Simulation summary

Mg2MoN2Cl (P-6m2, no. 187), point defect Bi_Mo, 1 in 4
functional: DFT (PBEsol)
density of states within about 0.4 eV of the Fermi level: 0.220 states/eV per atom

Fe2Co3Pt3 (P-4m2, no. 115)
functional: DFT (PBEsol)
density of states within about 0.4 eV of the Fermi level: 0.960 states/eV per atom
spin polarisation near the Fermi level: -37.88 %
largest spin moment on one atom: 2.932 μB

InBPAs (P3m1, no. 156)
functional: DFT (PBEsol)
density of states within about 0.4 eV of the Fermi level: 0.103 states/eV per atom

NbWSSe3 (P3m1), neutral Se-on-S antisite, 24-atom cell
functional: PBE+D3(BJ)
density of states within about 0.4 eV of the Fermi level: 0.389 states/eV per atom

Hf5Zr (P-6m2, no. 187), point defect Sc_Hf (site 2 of 3), 1 in 20
functional: DFT (PBE)
density of states within about 0.4 eV of the Fermi level: 0.835 states/eV per atom

Ta2Nb2C3 (R3m, no. 160)
functional: r2SCAN meta-GGA
density of states within about 0.4 eV of the Fermi level: 0.310 states/eV per atom

ordered Ge1.5Si1.5C (P3m1, no. 156), neutral point defect V_Si (site 1 of 3), 32-atom cell
functional: r2SCAN meta-GGA
density of states within about 0.4 eV of the Fermi level: 0.154 states/eV per atom

ThNi2 (Fd-3m)
functional: r2SCAN+rVV10
density of states within about 0.4 eV of the Fermi level: 0.964 states/eV per atom

B2 NiAl (Pm-3m), neutral Ni vacancy, 32-atom cell
functional: DFT (PBEsol)
density of states within about 0.4 eV of the Fermi level: 0.428 states/eV per atom

Hf2CN (P4/mmm, no. 123), neutral point defect N_C, 32-atom cell
functional: DFT (PBE)
density of states within about 0.4 eV of the Fermi level: 0.231 states/eV per atom

Sc3CdAg2Sn3 (Amm2)
functional: r2SCAN meta-GGA
remark: doubtful
density of states within about 0.4 eV of the Fermi level: 0.439 states/eV per atom

MgY2Ge2 (P4/mbm, no. 127), point defect Si_Ge, 25% Si
functional: r2SCAN meta-GGA
density of states within about 0.4 eV of the Fermi level: 0.262 states/eV per atom

Ru9Rh (P-6m2), Pd substituting for Ru (site 4 of 5), 2.78% Pd
functional: DFT (PBEsol)
density of states within about 0.4 eV of the Fermi level: 0.884 states/eV per atom

TaNbVN3 (P3m1, no. 156), neutral point defect Vac_N (next to 3 Nb and 3 V), 24-atom cell
functional: DFT (PBE)
density of states within about 0.4 eV of the Fermi level: 0.367 states/eV per atom
spin polarisation near the Fermi level: 12.35 %
net spin moment of the cell: 0.925 μB
largest spin moment on one atom: 0.282 μB

TaNb2N3 (P-6m2, no. 187)
functional: DFT (PBE)
density of states within about 0.4 eV of the Fermi level: 0.108 states/eV per atom

cubic Laves phase SrPd2 (Fd-3m)
functional: rev-vdW-DF2
density of states within about 0.4 eV of the Fermi level: 0.442 states/eV per atom